First-principles data

- ScBiO2S (Cmcm): MACE-MPA-0 (machine-learned potential) formation enthalpy -2.01 eV per atom